Within r²SCANh, Mo2LuLiO8 in C2/m is found to have a calculated band gap of 5.2 eV. In the lab, Mo2LuLiO8 (scheelite-type, I41/a) shows a band gap of 3.58 eV.

Within r2SCAN meta-GGA, SnK in C2/c is found to have a calculated band gap of 1.0 eV.

Within r2SCAN meta-GGA, zinc pyrosulfate (ZnS2O7) in P2_1/c (no spin) is found to have a calculated band gap of 5.5 eV.

Within DD-r²SCANH with spin-orbit coupling, Pb2MgTeO6 in R3 is found to have a calculated band gap of 4.7 eV.

Within DD-r²SCANH with spin-orbit coupling, RbBi2F7 in C2/m is found to have a calculated band gap of 7.6 eV.

Within HSE06+D3, CdBiO2Cl in I4mm is found to have a calculated band gap of 2.5 eV.

K4BeSb2 in R-3m was studied in HSE06 hybrid DFT, where its calculated band gap equals 1.6 eV.

SnI2F2 in Cmce (start: r²SCAN) was studied in GW (G₀W₀@r²SCAN), where its calculated band gap equals 2.4 eV.